- intermetallic Ag3Cu3Sn2 (space group R-3m): LDA DOS near E_F (about ±0.2 eV) 0.246 states/eV per atom
- titanium germanide (TiGe) (space group P63/mmc): LDA DOS near E_F (about ±0.2 eV) 0.265 states/eV per atom
- yttrium cobalt sulfide (YCoS3) (space group Pm-3m): PBE DOS near E_F (about ±0.2 eV) 1.067 states/eV per atom
- fcc aluminum: PBEsol+SOC DOS near E_F (about ±0.2 eV) 0.407 states/eV per atom, average electron speed at the Fermi level 14.46 10⁵ m/s
- MnP-type nickel monosilicide (space group Pnma), (001) biaxial strain, ε = +1.6%: PBE (remark: doubtful: the k-mesh, or the interpolation on it, may be too coarse) DOS near E_F (about ±0.2 eV) 0.255 states/eV per atom
- mercury bismuth sulfide (HgBiS2) (space group P3m1): rev-vdW-DF2 DOS near E_F (about ±0.2 eV) 0.418 states/eV per atom, average electron speed at the Fermi level 4.345 10⁵ m/s
- AuCuSn2 (space group Pnnm), +2% uniaxial strain along [001]: LDA DOS near E_F (about ±0.2 eV) 0.308 states/eV per atom, energy difference ΔE with respect to the unstrained lattice 1.693 meV atom⁻¹, σ (uniaxial, tension positive) 1.651 GPa
- SiC (space group P63/mmc): PBEsol DOS near E_F (about ±0.2 eV) 0.124 states/eV per atom, total energy with respect to the P63mc structure 713.6 meV atom⁻¹